DFT-PBEsol predicts that the Fe_Si defect (site 1 of 2) in ScSi2NbO8 (space group I-4m2, no. 119) (1/6 substitution) has a total magnetic moment per cell of 4 Bohr magnetons and a maximum spin magnetic moment on a single atom of 2.616 Bohr magnetons.